DFT results

Within r2SCAN+rVV10, the Sn-terminated Ti₂SnC (0001) (211 MAX type)–RuAl (110) interface is found to have an interface distance d_int of 2.40 Å. Within r2SCAN+rVV10, Co(0001) on GaN(11−20) (wurtzite structure) is found to have an interface distance d_int of 1.86 Å. Within r2SCAN+rVV10, Rh(001) on Sr-ended SrZrO3(101) (orthorhombic perovskite structure) is found to have an interface distance d_int of 2.27 Å. Within r2SCAN+rVV10, the Sc₂Si₂O₇ (110) (thortveitite type)–Cr (110) interface is found to have an interface distance d_int of 1.79 Å. the Ga₂O₃ (11−20) (corundum structure)–Ag (111) interface was studied in r2SCAN+rVV10, where its interface distance d_int equals 2.22 Å. Within r2SCAN+rVV10, the YVO₄ (110) (zircon type)–In (101) interface is found to have an interface distance d_int of 2.44 Å. the Sb₂O₃ (100) (valentinite type)–Ir (111) interface was studied in r2SCAN+rVV10, where its interface distance d_int equals 2.40 Å. Within r2SCAN+rVV10, the Sc₂Si₂O₇ (110) (thortveitite type)–Ag (111) interface is found to have an interface distance d_int of 2.37 Å.